First-principles data

| Compound | Space group | Functional | Bulk modulus [GPa] |
|---|---|---|---|
| Au₂CrPd | P4/mmm | DFT-HSE06 | 136 |
| ReS₆TaW | Cm | rVV10 | 58 |
| MoNbW₂ | F-43m | DFT-PBEsol | 278 |
| Co₂Ga₂Ge | P-3m1 | DFT-PBEsol | 164 |
| GeSc₅Te₄ | I4/m | PET-MAD-S 1.6 (machine-learned potential) | 63 |
| Cl₆Mn₂Pb | P-31m | PET-OMat-S (machine-learned potential) | 34 |
| ordered Zr₀.₂Ti₀.₈Fe | P4/mmm | EAM (force field) | 140 |
| Be₂HgS₄Zn | Pm | PET-OMat-S (machine-learned potential) | 72 |